Computed values

| Formula | System | Theory | Remark | ¹¹⁵In quadrupolar coupling constant C_Q [MHz] | Electric field gradient asymmetry parameter |
|---|---|---|---|---|---|
| InGaZnO4 in a low-density amorphous state at 5.53 g/cm³ | In atom (bonded to 5 O at 2.07 to 2.20 Å), melt-quench model no. 5, without defects | DFT-r2SCAN | such values missed their lab check, which had only other elements; a learned potential made the glass | 166 | 0.59 |